| Formula | Space group | System | Theory | Remark | Result |
|---|---|---|---|---|---|
| Ni3Cu4 | R3m | - | PET-OMat-S (machine-learned potential) | - | elastic stiffness constant C44 55.61 GPa; ν (Hill average) 0.319; aggregate compressional wave velocity VP 5.383 km/s; transverse acoustic velocity vT in polycrystalline form 2.776 km/s; elastic-constant Debye temperature TD 412.6 K |
| hexagonal KBaBi | P-62m, hexagonal | - | N12 | - | elastic stiffness constant C44 12.53 GPa; ν (Hill average) 0.259; aggregate compressional wave velocity VP 2.569 km/s; transverse acoustic velocity vT in polycrystalline form 1.466 km/s; elastic-constant Debye temperature TD 138.5 K |
| tetragonal LaCoNiAs2 | P4/nmm, tetragonal | - | MACE-MPA-0 (machine-learned potential) | - | elastic stiffness constant C44 47.24 GPa; ν (Hill average) 0.328; aggregate compressional wave velocity VP 4.726 km/s; transverse acoustic velocity vT in polycrystalline form 2.392 km/s; elastic-constant Debye temperature TD 311.0 K |
| tetragonal LaMoO4 | I41/amd, tetragonal | - | MACE-MPA-0 (machine-learned potential) | - | elastic stiffness constant C44 17.53 GPa; ν (Hill average) 0.407; aggregate compressional wave velocity VP 5.010 km/s; transverse acoustic velocity vT in polycrystalline form 1.985 km/s; elastic-constant Debye temperature TD 261.2 K |
| KBaSb | P-62m | - | PET-OMat-S (machine-learned potential) | - | elastic stiffness constant C44 13.62 GPa; ν (Hill average) 0.263; aggregate compressional wave velocity VP 3.097 km/s; transverse acoustic velocity vT in polycrystalline form 1.757 km/s; elastic-constant Debye temperature TD 167.6 K |
| SrBi2NbO6 | R3 | - | SevenNet-0 (machine-learned potential) | doubtful: it relaxed to a cell whose proportions differ from the given one's by over 8% | elastic stiffness constant C44 19.61 GPa; ν (Hill average) 0.390; aggregate compressional wave velocity VP 3.551 km/s; transverse acoustic velocity vT in polycrystalline form 1.506 km/s; elastic-constant Debye temperature TD 201.2 K |
| Sr3Li2Zn2Sb4 | P-3m1 | - | MACE-MPA-0 (machine-learned potential) | - | elastic stiffness constant C44 21.64 GPa; ν (Hill average) 0.252; aggregate compressional wave velocity VP 3.822 km/s; transverse acoustic velocity vT in polycrystalline form 2.202 km/s; elastic-constant Debye temperature TD 239.8 K |
| BeHgSiSe4 | I-4 | - | PET-OMAD-S (machine-learned potential) | - | elastic stiffness constant C44 34.22 GPa; ν (Hill average) 0.253; aggregate compressional wave velocity VP 3.705 km/s; transverse acoustic velocity vT in polycrystalline form 2.129 km/s; elastic-constant Debye temperature TD 248.2 K |
| Pt2Pb5 | R-3m | - | MACE-MPA-0 (machine-learned potential) | - | elastic stiffness constant C44 21.91 GPa; ν (Hill average) 0.382; aggregate compressional wave velocity VP 2.363 km/s; transverse acoustic velocity vT in polycrystalline form 1.034 km/s; elastic-constant Debye temperature TD 114.5 K |
| tetragonal WFe2AuN | P4/mmm, tetragonal | - | PET-OMat-S (machine-learned potential) | not the ground state | elastic stiffness constant C44 60.77 GPa; ν (Hill average) 0.311; aggregate compressional wave velocity VP 4.542 km/s; transverse acoustic velocity vT in polycrystalline form 2.378 km/s; elastic-constant Debye temperature TD 340.1 K |
| hexagonal BaCo2Si | P63/mmc, hexagonal | - | r2SCAN | doubtful | elastic stiffness constant C44 8.51 GPa; ν (Hill average) 0.329; aggregate compressional wave velocity VP 4.631 km/s; transverse acoustic velocity vT in polycrystalline form 2.337 km/s; elastic-constant Debye temperature TD 283.5 K |
| Cd3SnSe2Te2 | R3m | - | PET-MAD-S 1.6 (machine-learned potential) | - | elastic stiffness constant C44 24.16 GPa; ν (Hill average) 0.309; aggregate compressional wave velocity VP 3.505 km/s; transverse acoustic velocity vT in polycrystalline form 1.843 km/s; elastic-constant Debye temperature TD 205.8 K |
| tetragonal SnGe9Si2 | P-4m2, tetragonal | - | GFN1-xTB (tight binding) | - | elastic stiffness constant C44 37.62 GPa; ν (Hill average) 0.303; empirically estimated Vickers hardness 4.721 GPa; aggregate compressional wave velocity VP 4.862 km/s; transverse acoustic velocity vT in polycrystalline form 2.585 km/s; elastic-constant Debye temperature TD 296.1 K |
| hexagonal YCr3Ni2 | P6/mmm, hexagonal | - | PET-OMat-S (machine-learned potential) | - | elastic stiffness constant C44 61.93 GPa; ν (Hill average) 0.292; aggregate compressional wave velocity VP 4.936 km/s; transverse acoustic velocity vT in polycrystalline form 2.676 km/s; elastic-constant Debye temperature TD 365.5 K |
| rhombohedral VCo3Ge3Si | R3, rhombohedral | - | PET-OMat-S (machine-learned potential) | - | elastic stiffness constant C44 72.50 GPa; ν (Hill average) 0.306; aggregate compressional wave velocity VP 5.695 km/s; transverse acoustic velocity vT in polycrystalline form 3.012 km/s; elastic-constant Debye temperature TD 428.7 K |
| Mn2SbBi | R-3m | on the lattice of Sc2SbBi | PET-OMat-S (machine-learned potential) | - | elastic stiffness constant C44 16.50 GPa; ν (Hill average) 0.301; aggregate compressional wave velocity VP 2.610 km/s; transverse acoustic velocity vT in polycrystalline form 1.392 km/s; elastic-constant Debye temperature TD 155.2 K |
| Ta6WPd | I4/mmm | - | SevenNet-0 (machine-learned potential) | - | elastic stiffness constant C44 26.31 GPa; ν (Hill average) 0.437; aggregate compressional wave velocity VP 3.968 km/s; transverse acoustic velocity vT in polycrystalline form 1.323 km/s; elastic-constant Debye temperature TD 172.4 K |
| CoPd6Al | P4/mmm | - | EAM (force field) | not the ground state | elastic stiffness constant C44 70.05 GPa; max. Γ phonon freq. (computed cell) 277.8 cm⁻¹; ν (Hill average) 0.366; aggregate compressional wave velocity VP 4.802 km/s; transverse acoustic velocity vT in polycrystalline form 2.205 km/s; elastic-constant Debye temperature TD 302.9 K |
| trigonal MgCd4Zn3Te8 | P3m1, trigonal | - | PET-MAD-S 1.6 (machine-learned potential) | - | elastic stiffness constant C44 11.46 GPa; ν (Hill average) 0.335; aggregate compressional wave velocity VP 3.323 km/s; transverse acoustic velocity vT in polycrystalline form 1.654 km/s; elastic-constant Debye temperature TD 173.2 K |
| rhombohedral Y6NbS12 | R-3, rhombohedral | - | MACE-MPA-0 (machine-learned potential) | - | elastic stiffness constant C44 17.55 GPa; ν (Hill average) 0.374; aggregate compressional wave velocity VP 4.604 km/s; transverse acoustic velocity vT in polycrystalline form 2.062 km/s; elastic-constant Debye temperature TD 241.6 K |
| tetragonal In5GaSe8 | I-4, tetragonal | - | MACE-MPA-0 (machine-learned potential) | - | elastic stiffness constant C44 9.90 GPa; ν (Hill average) 0.364; aggregate compressional wave velocity VP 2.946 km/s; transverse acoustic velocity vT in polycrystalline form 1.363 km/s; elastic-constant Debye temperature TD 150.9 K |
| tetragonal CrCu4Rh2Pd | P-4m2, tetragonal | - | PET-OMat-S (machine-learned potential) | - | elastic stiffness constant C44 74.79 GPa; ν (Hill average) 0.339; aggregate compressional wave velocity VP 4.876 km/s; transverse acoustic velocity vT in polycrystalline form 2.409 km/s; elastic-constant Debye temperature TD 342.6 K |
| tetragonal TaVSi2As2 | P4mm, tetragonal | - | PET-OMAD-S (machine-learned potential) | - | elastic stiffness constant C44 109.4 GPa; ν (Hill average) 0.222; aggregate compressional wave velocity VP 6.071 km/s; transverse acoustic velocity vT in polycrystalline form 3.631 km/s; elastic-constant Debye temperature TD 485.5 K |
| Hg7S2Se2Te3 | R3m | - | PET-OMat-S+D3(BJ) (machine-learned potential) | - | elastic stiffness constant C44 10.84 GPa; ν (Hill average) 0.370; aggregate compressional wave velocity VP 2.806 km/s; transverse acoustic velocity vT in polycrystalline form 1.273 km/s; elastic-constant Debye temperature TD 136.2 K |